compound, functional, remark, result
a-Ge31Se13.8Te55.2, a learned potential, -, ⟨CN⟩ 2.705
amorphous As14Te86, r²SCAN+rVV10, a learned potential made the glass, CN_avg 2.35; ΔE_form 0.123 eV atom⁻¹